Formula, Space group, Method, Remark, Formation energy [eV/atom]
HfO₈Si₂Sn, "Cmmm, No. 65", SCAN, -, -2.77
TlSrSCl, R3m, RPA@r2SCAN, -, -1.85
Hg3ZnSTe3, R3m, r2SCAN+D4, -, -0.26
MnPtRhSn, "F4̄3m, No. 216", AM05, doubtful: it includes the strain energy of another functional's geometry, -0.31